the reaction CH3CH2OH* → CH2CH2OH* + H* on Mo(110) precovered with 4.5 N(CH3)2 per nm², 1.12 nm² cell
functional: rev-vdW-DF2
remark: this method missed its lab check on clean surfaces' barriers; the layer rearranges into a higher form than its reference, and a lower one may exist
E_a from the adsorbed reactant: 0.98 eV
reverse activation energy relative to the separately adsorbed products: 1.13 eV
E_TS relative to the gas-phase reactant: 0.66 eV

a-InGaZnO (In:Ga:Zn = 3:1:1), Zn atom (bonded to 4 O; 3.81 Å from the defect) at interstitial H (charge -1; as H on metal; nearest metals In at 1.9 Å, In at 1.9 Å, Ga at 3.2 Å, Ga at 3.3 Å and Ga at 3.3 Å)
functional: LAK on r²SCAN geometries
remark: such values missed their lab check; a learned potential made the glass; usually not the lowest form at this charge
⁶⁷Zn NMR quadrupolar coupling parameter C_Q: 34.3 MHz